Computed values

Crystal & Symmetry & Functional & Result \\
\hline
MgPd5Se & P4/mmm & r2SCAN & Mg-site Vzz -0.05 ×10²¹ V/m²; (Vxx − Vyy)/Vzz at the Mg site 0.00; magnitude of the Mg quadrupole coupling constant 0.248 MHz; highest pure quadrupole resonance frequency of magnesium 0.074 MHz; Se-site Vzz 1.02 ×10²¹ V/m²; (Vxx − Vyy)/Vzz at the Se site 0.00 \\
Y3Ni2Ir7 & R-3m & r2SCAN & average Bader charge of Y 1.79 e; average Bader charge of Ni 0.02 e; average Bader charge of Ir -0.77 e \\
BaCu(CO3)F2 & P63/m & HSE06 & calculated Eg^dir 3.95 eV \\
LaAgSn & P63/mmc & r2SCAN & n(La 5d) per atom summed over filled states 2.0; mean energy of the filled lanthanum 5d states measured from the Fermi level -2.20 eV; n(La 4f) per atom summed over filled states 0.2; mean energy of the filled lanthanum 4f states measured from the Fermi level -1.49 eV; n(Ag 4d) per atom summed over filled states 9.8; mean energy of the filled silver 4d states measured from the Fermi level -5.18 eV \\
NbVNiPt & Pmmm & r2SCAN & magnetic moment per atom 0.00 Bohr magnetons per atom \\
CaCu2GaF8 & C2/m & r2SCAN+U & resistivity–mean free path product along the worst axis 421 ×10⁻¹⁶ Ω m²; transport spin polarization -100 % \\
Tl3YSe3 & P21/m & r2SCAN+rVV10 & NN Y–Se separation 2.84 Å; NN Tl–Se separation 3.00 Å \\
Hf4C2SbAs & P-6m2 & r2SCAN & calculated bandgap 0.00 eV \\
Sr2MgNi4Ge3 & P-4m2 & r2SCAN & ħω_p 4.01 eV; rms electron group velocity at EF 4.09 ×10⁵ m/s; ρλ 13.3 ×10⁻¹⁶ Ω m²; smallest intraband plasma frequency 3.21 eV; largest intraband plasma frequency 4.35 eV; resistivity scaling figure of merit ρλ for the best axis 11.0 ×10⁻¹⁶ Ω m² \\
Er(NO3)3 & P21/c & r2SCAN+rVV10 & formation energy -1.10 eV atom⁻¹ \\
RbFeAs2O7 & P-1 & r2SCAN+U & hole eff. mass (6° from [1−10]) 4.8 mₑ; hole eff. mass (20° from [110]) 18 mₑ; hole effective mass mh* at 4° from [001] 35 mₑ \\
Li(H2S)(SH) & C2/m & r2SCAN+rVV10 & n(H 1s) per atom summed over filled states 0.6; occupied H 1s band center relative to the valence band maximum -5.41 eV; n(S 3p) per atom summed over filled states 4.7; occupied S 3p band center relative to the valence band maximum -2.17 eV \\
CsSrCrCl6 & P312 & r2SCAN+U+rVV10 shifted to the HSE06 gap & direct absorption edge (α = 1 μm⁻¹) 4.40 eV; calculated absorption onset energy minus bandgap 0.06 eV; direct absorption edge (α = 10 μm⁻¹) 4.93 eV; absorption coefficient at 589 nm from direct transitions 0.00 per μm; ideal solar conversion efficiency of a 0.5 micron thick PV cell without phonon-assisted absorption 0.0 % \\
C14H20Se4 & P21/c & r2SCAN+rVV10 & average electron effective mass 3.00 mₑ \\
C13H14O5 & P21 & r2SCAN+rVV10 & formation energy -0.29 eV atom⁻¹ \\
NdAu2Si2 & I4/mmm & r2SCAN & wavelength of the reflectance dip 550 nm; R at the reflectance dip 49 % \\